Calculated properties

According to HSE06, a neutral yttrium-site vacancy (V_Y) (site 1 of 2) in Cu₄Y₃Si₂ [C2/m] (27 atoms per supercell) has an electronic density of states near the Fermi level (within about 0.4 eV) of 0.329 states/eV per atom.